DFT results

HSE06 gives Hf$_{\mathrm{La}}$–O$_{\mathrm{i}}$ in hexagonal La$_{2}$O$_{3}$ (charge 0, spin 1/2, about Cs symmetry, nucleus: La with 8 O at 2.38 to 2.97 Å, 2.97 Å from the atom with the most spin, mean of 2 alike) (remark: this charge is never the stable one) a spin-up minus spin-down electron count in the atom's Voronoi cell of -0.008 electrons, a p contribution to the site's PAW-sphere spin magnetisation of -0.001 electrons, a N$_{d}$↑ − N$_{d}$↓ in the atom's PAW sphere of -0.004 electrons and a f-orbital spin population in the atom's PAW sphere of -0.001 electrons.
PBEsol on r2SCAN+rVV10 geometries gives a free-standing (101) film of 8 cation layers cut from polar orthorhombic (Pca21) HfO2 (polar axis c, with 1 × (O replaced by N on the positive face and H⁺ added on the negative face) per 36 Å² cell) (remark: not checked against measurements; the bare film is only metastable) an energy change relative to the clean slab per surface charge pair added, with NH$_{3}$ uptake and H$_{2}$O release (negative if favourable) of -0.115 eV.
r2SCAN ΔSCF on HSE06 geometries gives an N atom (bonded to 4 Ga at 1.94 to 1.98 Å; 5.1 Å from the defect's centre; 1.6 Å into the GaN from the interface at the Ga face (0001) of GaN) at an N vacancy (charge +1; 3.5 Å into the Al0.25Ga0.75N from the interface at the Ga face (0001) of GaN) in a stack of pseudomorphic Al0.25Ga0.75N on GaN(0001) (remark: atoms' shifts narrowly missed their lab check; one small model of the interface; the alloy is an ordered stand-in) a N 1s binding energy minus its average over interior sites of the GaN without the defect of 0.37 eV.
r2SCAN predicts that Zr migration by the vacancy mechanism in NbAl3 (I4/mmm) (on Al's site, paired with a vacancy of Al) (remark: this method missed its lab check) has an activation energy of diffusion at a fixed vacancy concentration of 1.30 eV.
HISS gives a Ga dangling bond (backed by two As and one O) with added SH near the interface of Al2O3 on Ga-terminated GaAs(001) (0.7 Å into GaAs from interface 1 (cation-terminated top (001) face of GaAs, in contact with Al$_{2}$O$_{3}$)) (remark: one site in one model; shallow levels aren't counted; a lower structure may be missing; the passivant also bonds to other atoms) a charge state stable throughout the band gap of GaAs of 0.00 e.
PBEsol (partly with r2SCAN force constants) + T-matrix and Boltzmann transport predicts that Mg$_{\mathrm{Zn}}$ in zinc blende ZnTe (charge state 0, 1×10²⁰ defects per cm³) (remark: the same calculation in r2SCAN missed its lab check; the change in the bonds probably reaches beyond the atoms calculated) has a reduction in lattice thermal conductivity at room temperature of 18 % and an added lattice thermal resistivity Δ(1/κ$_{L}$) at room temperature of 10 m K/kW.
r2SCAN on r2SCAN+rVV10 geometries predicts that Mo-site-doped 2H-MoSe$_{2}$ (P63/mmc) with an atomic ratio Re/(Mo + Re) of 4.17% (6.7×10²⁰ cm⁻³) (layered bulk, ordered array of neutral dopants, undoped r2SCAN+rVV10 cell) (remark: the same calculation in HSE06 missed its lab check) has a relative shift in the optical (conductivity) effective mass caused by the spin–orbit interaction (undoped host, rigid-band model, matched electron concentration) of 0.0 %.
rev-vdW-DF2 predicts that the reaction 5 AlH3(N(CH3)3)(g) + 2 NiCp(NO)(g) → Ni2Al3(s) + 2 AlCp(g) + 5 N(CH3)3(g) + 5/2 H2(g) + 2 NH3(g) + 2 H2O(g) (remark: this method missed its lab check, putting depositions too far uphill) has a reaction energy from total electronic energies of -7.96 eV, a thermodynamic driving force as ΔG of reaction at 200 °C, each gas at 1 bar of -11.41 eV, a thermodynamic driving force as ΔG of reaction at 300 °C, each gas at 1 bar of -12.24 eV and a thermodynamic driving force as ΔG of reaction at 400 °C, each gas at 1 bar of -13.06 eV.